DFT results

| compound | case | theory | remark | result |
|---|---|---|---|---|
| free-standing ZrO2 slab (parent phase: monoclinic P21/c, orientation: (010), cation layers: 3) | bare surfaces | PBEsol on r2SCAN+rVV10 geometries | not checked against measurements; it may have no barrier to the lower form; only metastable | surface energy (mean of both faces) 1.9 J/m2; energy above the bulk monoclinic (P21/c) polymorph 1071.0 meV per cation; absolute difference in E_vac between the top and bottom surfaces 0.00 eV |
| antipolar Pbca Hf0.5Zr0.5O2 (100) slab in vacuum (6 cation layers) | 3 H2O adsorbed on each side of the slab per 27 Å² cell, Hf and Zr on alternating planes, indexed to a 10.0 × 5.2 × 5.1 Å bulk cell | r2SCAN on r2SCAN+rVV10 geometries | the same calculation in r2SCAN+rVV10 missed its lab check | surface energy (mean of both faces, relative to the crystal and free H2O at 0 K) -0.5 J/m2; reaction energy per H2O taken up by the bare film (negative if exothermic) -1.360 eV |
| free-standing HfO2 slab (parent phase: monoclinic P21/c, orientation: (100), cation layers: 4) | bare surfaces | r2SCAN on r2SCAN+rVV10 geometries | not checked against measurements | surface energy (mean of both faces) 2.0 J/m2; energy above the bulk monoclinic (P21/c) polymorph 831.4 meV per cation; absolute difference in E_vac between the top and bottom surfaces 0.00 eV |